Calculated properties

harmonic transition-state theory on RPBE//rev-vdW-DF2 gives the reaction CH2C* → CH2* + C* on Co/Si-terminated CoSi(100) a lg(k_fwd/s⁻¹) at 200 °C of -6.9, a lg(k_fwd/s⁻¹) at 300 °C of -3.4 and a lg(k_fwd/s⁻¹) at 400 °C of -1.0.

hybrid DFT (HSE06) predicts that C_Si-v_O in alpha-quartz SiO2 [P3221] (charge +1, spin 1/2, about C1 symmetry, nucleus: C with 3 O at 1.27 to 1.28 Å, part of the defect, 3.67 Å from the atom with the most spin) (remark: this charge is never the stable one) has a ¹³C hyperfine tensor eigenvalue with the smallest absolute value of 0.74 MHz, a middle principal component of the carbon-13 HFC tensor (ordered by magnitude) of -1.22 MHz, an A(¹³C) principal value (largest in magnitude) of -1.26 MHz and a core-polarization contribution to the ¹³C isotropic hyperfine coupling constant of 0.12 MHz.

ωB97M-V//ωB97X-D3(BJ) predicts that the gas-phase oxidative addition Rh(C2H4)Cp + CH4 → RhH(C2H4)(CH3)Cp has an Eckart tunneling correction factor for the highest transition state at 100 °C of 1.4, an Eckart tunneling correction factor for the highest transition state at 200 °C of 1.3, an Eckart tunneling correction factor for the highest transition state at 300 °C of 1.2 and an Eckart tunneling correction factor for the highest transition state at 400 °C of 1.1.

r²SCAN+rVV10 predicts that bixbyite-type In2O3(111) with 6.8 HBr per nm² adsorbed on the clean surface (1.78 nm² cell) (remark: a rebuilt layer, which a real surface needn't reach) has an average Bader charge, before surface modification, on surface In atoms that receive 1 added Br of 1.89 e, an average Bader charge on surface In atoms with 1 added Br, after surface modification of 1.92 e, a mean In–O back-bond length before modification, for back bonds that stay intact, surface In bonded to 1 of the added Br of 2.149 Å and a d_bb(In–O), mean over intact back bonds, after modification, surface In bonded to 1 added Br of 2.181 Å.

HSE06 on r²SCAN+rVV10 geometries predicts that zinc blende Al0.75Sc0.25N with Ge on 18.8% of the cation sites and compensating vacancies on 6.25% of the cation sites (stress-free, one quasi-random Al24Sc12Ge9N48 cell) (remark: not checked against measurements) has an E_VBM − E_VBM(wurtzite), aligned at the anions of 0.31 eV and a conduction band minimum relative to that of the wurtzite phase, anion-aligned of -0.29 eV.

DFT (PBEsol) predicts that rutile TiO2 with 4 Al_Ti and 2 V_O per 12-f.u. cell (one quasi-random cell, stress-free) (remark: not checked against measurements) has an energy relative to 0.667 rutile TiO2 + 0.167 corundum Al2O3 of 278.4 meV per formula unit.

RPBE//rev-vdW-DF2 gives N2H4* + Cl* → NH2NH* + HCl* on Ir(111) (remark: not checked against measurements) a ΔE_r (each adsorbed species calculated separately) of 0.72 eV.

dielectric-dependent r²SCAN hybrid on r²SCAN geometries gives substitutional Pb on the Si site at the interstitial-type Frank partial dislocation in Si [Fd-3m] (Burgers vector 1/3⟨111⟩, line along ⟨110⟩, fault plane (111), core structure: 5/7 ring, with every atom fourfold, one defect per 15.4 Å of line) (remark: the same calculation in r2SCAN missed its lab check) a defect–dislocation interaction energy at defect charge q = 0, with attraction counted as positive of 0.87 eV.